DFT results

| Compound | Space group | System | Functional | Near-Fermi-level density of states (DOS, window half-width ≈ 0.4 eV) [states/eV per atom] | Spin polarization P close to the Fermi level [%] | Total spin magnetic moment of the cell [μB] | Highest spin magnetic moment among all atomic sites [μB] |
|---|---|---|---|---|---|---|---|
| Mn₂IrCo₂PtGa₂ | P-4m2 | point defect Ir(Co)[0] (site 2 of 2), periodic cell with 32 atoms | r2SCAN meta-GGA | 0.387 | 33.13 | 37.71 | 3.571 |